{"formula": "monoclinic As3SbTe6", "sg": "P2_1/m, no. 11", "xc": "HSE06", "calculated Eg (direct) [eV]": 0.77, "calculated fundamental gap including spin–orbit effects [eV]": 0.54}
{"formula": "ZrSnO4", "sg": "Cmmm", "xc": "r2SCANh", "calculated Eg (direct) [eV]": 3.79, "calculated fundamental gap including spin–orbit effects [eV]": 3.79, "ρ_calc [g/cm^3]": 6.11, "formation energy ΔEcp relative to the most competing phases [meV/atom]": 42}
{"formula": "KOsF6", "sg": "R-3", "xc": "r2SCANh", "calculated Eg (direct) [eV]": 3.44, "ρ_calc [g/cm^3]": 4.87, "formation energy ΔEcp relative to the most competing phases [meV/atom]": -156}
{"formula": "tetragonal AgAlSiTe4", "sg": "I-4, no. 82", "xc": "r2SCAN+rVV10", "calculated Eg (direct) [eV]": 1.92}
{"formula": "tetragonal Ga2SSi", "sg": "I-42d, no. 122", "xc": "r2SCANh", "calculated Eg (direct) [eV]": 2.41, "calculated fundamental gap including spin–orbit effects [eV]": 2.18, "ρ_calc [g/cm^3]": 3.87, "formation energy ΔEcp relative to the most competing phases [meV/atom]": 50}
{"formula": "Ba2AuScO4", "sg": "P4/mmm", "xc": "HSE06", "calculated Eg (direct) [eV]": 3.10, "calculated fundamental gap including spin–orbit effects [eV]": 2.90}
{"formula": "cubic Cd3HgSe4", "sg": "P-43m, no. 215", "xc": "HSE06", "calculated Eg (direct) [eV]": 1.06}
{"formula": "hexagonal Ca10O25V6", "sg": "P-6, no. 174", "xc": "HSE06", "calculated Eg (direct) [eV]": 3.81}
{"formula": "tetragonal AcClO", "sg": "P4/nmm, no. 129", "xc": "HSE06", "calculated Eg (direct) [eV]": 5.82}
{"formula": "CaFe2O4-type BaLa2O4", "xc": "HSE06", "calculated Eg (direct) [eV]": 4.66, "calculated fundamental gap including spin–orbit effects [eV]": 4.53, "ρ_calc [g/cm^3]": 6.36, "formation energy ΔEcp relative to the most competing phases [meV/atom]": 3}
{"formula": "Ti2VO5", "sg": "C2/c", "xc": "r2SCAN+U", "calculated Eg (direct) [eV]": 0.63}
{"formula": "monoclinic AgCuSnTe3", "sg": "Cc, no. 9", "xc": "HSE06", "calculated Eg (direct) [eV]": 0.23}